First-principles data

Crystal & Symmetry & Theory & Magnetic moment per atom [μB/atom] \\
\hline
VPtS₃Se & Pm & r²SCAN+rVV10 & 0.17 \\